First-principles data

When thermal ALD of Rh on Rh(211) using CpRh(butadiene) followed by H2 (doses: 10 Pa for 2 s then 100 Pa for 10 s, with 5 s purges) is calculated with a mean-field microkinetic model on r2SCAN+rVV10//rev-vdW-DF2 (worse than guessing on published processes) (remark: this model missed its lab check; every site acts as a step edge in the model; the precursor already loosens a ligand as it lands; the model has no sink for the precursor's carbon, so any that stays limits growth; the slab's lower magnetic state isn't used; no growth of Rh; that may be false, as this functional puts deposition too far uphill; not yet steady; a gap in growth may be false, as a full layer can jam in the model), the net growth per cycle of rhodium at a deposition temperature of 200 °C is 0.00 atoms/nm².